First-principles data

## Br3 I1 [P-1]
HSE06+D3 results
lowest optical phonon at the zone centre (negative if imaginary): 30.55 cm⁻¹

## Y2ScN2 [Cm]
DFT-LDA results
remark: doubtful: it includes the strain energy of another functional's geometry
energy of formation: -1.69 eV per atom

## GdCuO2 [P63/mmc], -2% biaxial strain in the (0001) plane
MACE-MPA-0 (machine-learned potential) results
energy relative to the unstrained cell: 7.253 meV/atom
mean in-plane stress, positive in tension: -3.594 GPa

## 1T-TaSe2 [P-3m1], under uniaxial strain of +1.6% in the [11-20] direction
BEEF-vdW results
lowest optical phonon at the zone centre (negative if imaginary): 134.4 cm⁻¹

## In2GaTeSe2 [P3m1], -0.8% uniaxial strain along [11-20]
rVV10 results
lowest optical phonon at the zone centre (negative if imaginary): 14.04 cm⁻¹

## Si1 Sn1 [Cm]
PET-MAD-S 1.6 (machine-learned potential) results
mean lattice thermal conductivity at 300 K: 17.57 W/(m K)
mean lattice thermal conductivity at 300 K with a single isotope of each element: 19.13 W/(m K)

## FeMn4Ge3 [P4/mmm]
DFT (PBEsol) results
energy of formation: 0.00 eV per atom

## As1 Ca1 Cs1 [P4/nmm]
DFT (PBEsol) results
lowest optical phonon at the zone centre (negative if imaginary): 44.69 cm⁻¹
mean electronic relative permittivity: 6.299
mean lattice thermal conductivity at 300 K: 1.428 W/(m K)
lattice thermal conductivity across the c axis at 300 K: 1.808 W/(m K)
lattice thermal conductivity along the c axis at 300 K: 0.669 W/(m K)
mean lattice thermal conductivity at 300 K with a single isotope of each element: 1.444 W/(m K)